Computed values

## non-crystalline HfOF<sub>2</sub>, ligand transfer F* + HCl → Cl* + HF, which hands Cl to a top Hf atom (originally bonded to 6 F), surface area of 1.39 nm² per cell
RPBE//r2SCAN+rVV10 results
remark: not checked against measurements; one site of one small amorphous model
E<sub>ads</sub> of the reactant prior to reaction (more negative = stronger binding): -0.06 eV
energy change of reaction, separated reactants to products after desorption: 0.30 eV
ΔE from separated reactants to adsorbed products, prior to desorption: 0.41 eV
desorption energy of the product molecule: -0.10 eV

## amorphous indium gallium oxide with an atomic In:Ga ratio of 2:1, O atom (bonded to 4 In at 2.15 to 2.32 Å), defect-free, melt-quenched sample 4
r2SCAN with semicore states results
remark: such values missed their lab check; a learned potential made the glass
¹⁷O C_Q: -1.69 MHz